Calculated properties

When monoclinic ordered Al0.5Ga1.5O3 (Cm, monoclinic) is calculated with PET-OMAD-S+D3(BJ) (machine-learned potential), the E_mix (ref. Al2O3 and Ga2O3, both C2/m) is -4.637 meV atom⁻¹.